Calculated properties

At the DD-r2SCAN level, Sc at the Ti position in anatase TiO$_{2}$ (I4$_{1}$/amd, no. 141) (net spin moment: 0 μB for charge +1, 1 μB for charge 0) (remark: the same atoms are lower as another defect; the spin is unsure; may be a broken-symmetry spin state; the host also self-traps holes; such values missed their lab check) shows a vertical photoionisation energy for hole release from charge state +1 of 2.37 eV.
At the HSE level, the complex formed by an O vacancy and an In vacancy in bixbyite In$_{2}$O$_{3}$ (Ia$\bar{3}$, no. 206) (at the In site with 6 O neighbors (average distance 2.19 Å), spin moment 1 μB in the +2 charge state and 0 μB in the +1 charge state) (remark: one charge is never the lowest (negative U); a lower electronic state was found; such energies were too low in their lab check) shows a Franck-Condon photoionization energy for electron release from charge +1 of 2.40 eV.
At the HISS level, N at the O position in hexagonal La$_{2}$O$_{3}$ (P$\bar{3}$m1, no. 164) (total magnetic moment 1 μB for q = +4 and 2 μB for q = +3, metastable configuration at q = +4) (remark: may be a broken-symmetry spin state; one charge is never the lowest (negative U); the host also self-traps holes; such values missed their lab check) shows a vertical photoionisation energy for hole release from charge state +4 of 1.87 eV.
At the HSE level, a N interstitial defect in monoclinic ZrO$_{2}$ (total magnetic moment 1 μB for q = +4 and 0 μB for q = +3, metastable configuration at q = +4) (remark: one charge is never the lowest (negative U); the host also self-traps holes; such energies were too low in their lab check) shows a vertical photoionisation energy for hole release from charge state +4 of 1.30 eV.
At the r²SCAN level, Ge on Si's site next to Ge on Si's site in beta-Si3N4 (P63/m) (net spin 1 μB at charge -1 and 0 μB at charge -2, in a metastable form at charge -2) (remark: one charge is never the lowest (negative U); such energies were too low in their lab check) shows a Franck-Condon photoionization energy for electron release from charge -2 of 2.08 eV and a vertical PL energy, valence band hole captured by the defect at q = -2 of 2.90 eV.
According to HISS, the complex formed by a H interstitial defect and O at the N position in hexagonal GaN (total magnetic moment 1 μB for q = +1 and 0 μB for q = 0, metastable configuration at q = 0) (remark: one charge is never the lowest (negative U); the pair isn't bound at some charges; such values missed their lab check) has a Franck-Condon photoionization energy for electron release from charge 0 of 1.70 eV and a vertical PL energy, valence band hole captured by the defect at q = 0 of 2.36 eV.
At the DD-r2SCAN level, Ni at the Y position in bixbyite Y$_{2}$O$_{3}$ (Y site type: 6 × O at mean 2.28 Å, spin polarization 1 μB at q = -2 and 0 μB at q = -3, metastable minimum used for q = -3) (remark: it has rearranged away from the named sites; such values missed their lab check) shows a Franck-Condon photoionization energy for electron release from charge -3 of 1.66 eV.
According to DD-r2SCAN, Si at the B position in hexagonal BN (net spin moment: 0 μB for charge +1, 1 μB for charge 0) (remark: such values missed their lab check) has a Franck-Condon photoionization energy for electron release from charge 0 of 4.63 eV and a vertical PL energy, valence band hole captured by the defect at q = 0 of 2.11 eV.
At the HSE level, Ge on Mg's site in MgO (Fm-3m) (net spin 0 μB at charge +2 and 1 μB at charge +1) (remark: one charge is never the lowest (negative U); such energies were too low in their lab check) shows a Franck-Condon photoionization energy for electron release from charge +1 of 4.09 eV and a vertical PL energy, valence band hole captured by the defect at q = +1 of 2.45 eV.
At the DD-r2SCAN level, the complex formed by W at the Hf position and Si at the Hf position in monoclinic HfO$_{2}$ (net spin moment: 1 μB for charge +3, 0 μB for charge +2) (remark: the same atoms are lower as another defect; the host also self-traps holes; such values missed their lab check) shows a vertical photoionisation energy for hole release from charge state +3 of 2.17 eV.